First-principles data

Q³ α-cristobalite SiO2(101) surface (4.9 SiOH nm⁻²), loss peak (mostly the umbrella of CH3 bonded to Si) in the infrared difference spectrum (after less before, reacting groups only, field normal to the surface, 20 cm-1 line width) of the step O-SiMe3* + WF6 → O-WF5* + SiMe3F (earlier: SiMe3(NMe2) binds at O-H and loses NMe2 as HNMe2), supercell cross-section 1.6 nm² by r2SCAN+rVV10 (remark: such values missed their lab check in r2SCAN+rVV10; the product may have lower forms) → harmonic frequency ω 1275 cm⁻¹
OH/Si(111) at 1 ML coverage (one OH atop each surface Si), band of the torsion of OH bonded to Si (2 modes per cell) at the reacting site before the step O-H* + SiMe3(NMe2) → O-SiMe3* + HNMe2, supercell cross-section 1.2 nm² by r2SCAN+rVV10 (remark: an idealized termination; less sure, as it couples to atoms that were held) → intensity-weighted band centre (harmonic) 330 cm⁻¹, harmonic wavenumber with deuterium substituted for hydrogen 257 cm⁻¹
aminated monoclinic HfO2(001) with 3.8 bridging NH2 and 3.8 bridging OH per nm², band of the bend of OH bonded to two Hf (the lower in wavenumber of 2 such; 3 modes per cell) at the reacting site before the step N-H* + HfCl4 → N-HfCl3* + HCl, supercell cross-section 1.1 nm² by r2SCAN+rVV10 (remark: such values missed their lab check in r2SCAN+rVV10) → intensity-weighted band centre (harmonic) 847 cm⁻¹, harmonic wavenumber with deuterium substituted for hydrogen 618 cm⁻¹
clean Mo(110), loss peak (mostly the umbrella of CH3 bonded to O) in the infrared difference spectrum (after less before, reacting groups only, field normal to the surface, 20 cm-1 line width) of the step OMe* → O* + CH3* (earlier: OMe is adsorbed alone), supercell cross-section 1.1 nm² by r2SCAN+rVV10 (remark: such values missed their lab check in r2SCAN+rVV10; the product may have lower forms) → harmonic frequency ω 1442 cm⁻¹